{"compound": "La2O2Te (lanthanum oxytelluride)", "space_group": "I4/mmm, #139", "method": "DFT (r2SCAN)", "mean Bader basin volume (La) [Å³]": 20.4, "mean Bader basin volume (O) [Å³]": 13.8, "mean Bader basin volume (Te) [Å³]": 43.8}